Simulation summary

tetragonal SrPtSi3 (I4mm), pressurized to 5 GPa; r2SCAN; lowest zone-center optical phonon frequency (negative if imaginary): 130.0 1/cm
Nb2MoPd (P4/mmm); PET-MAD-S 1.6 (machine-learned potential); Voigt–Reuss–Hill shear modulus: 57.19 GPa; Hill-averaged Young's modulus: 155.4 GPa; C11: 262.1 GPa; C12: 157.4 GPa; C13: 145.4 GPa; C33: 235.3 GPa
Si5C (I-4m2); PBEsol; mean atomic volume: 16.3 Å3/atom
Y2ScAg3O6 (C2/m); r2SCAN; average distance from the Ag site to its 2 nearest neighbors: 2.064 Å
cubic MgZrPdZn (F-43m); HSE06; calculated bandgap energy: 0.00 eV
Li2HgSnSSe3 (Cm); r2SCAN; m_e*: 0.18 m₀
monoclinic ordered PbCdS1.5Te0.5 (Pm), +4.5% uniaxial strain parallel to [010]; vdW-DF3-opt1; mean atomic volume: 29.8 Å3/atom
Zr3Te2Se (R32); PET-OMat-S (machine-learned potential); E_form: -1.02 eV/atom